TlSr2CoO5 (P4/mmm) / r2SCAN+U / density: 7.04 g cm⁻³
orthorhombic manganese iron silicide MnFeSi (Pnma) / DFT (r2SCAN) / density: 6.28 g cm⁻³ / ΔE vs. competing phases: -25 meV per atom / cohesive energy of the solid: 4.54 eV/atom / N(E_F): 0.29 per eV per atom
NaCrAs (P4/nmm) / DFT (PBE) / density: 4.35 g cm⁻³ / ΔE vs. competing phases: 14 meV per atom / cohesive energy of the solid: 2.99 eV/atom / N(E_F): 0.62 per eV per atom
cubic lutetium nitride LuN (Fm-3m) / DFT (PBE) / density: 11.62 g cm⁻³ / ΔE vs. competing phases: -1335 meV per atom / cohesive energy of the solid: 6.48 eV/atom / N(E_F): 0.02 per eV per atom; vs experimental value: density = 11.59 g/cm³ (cubic, theoretical density)
CsNi4F12 (R3) / r2SCAN+U / density: 3.90 g cm⁻³ / ΔE vs. competing phases: -17 meV per atom
rhombohedral barium germanide BaGe6 (R-3c), compare: mixture / PBEsol against the same mixture / formation energy with respect to competing phases (PBEsol): 95 meV per atom
orthorhombic strontium manganese oxide Sr5Mn3O8 (F222) / r2SCAN+U / formation energy from the elements: -2.55 eV/atom
orthorhombic barium lanthanum silver sulfide BaLaAgS3 (Cmcm) / DFT (r2SCAN) / net magnetic moment μ: 0.00 Bohr magnetons per atom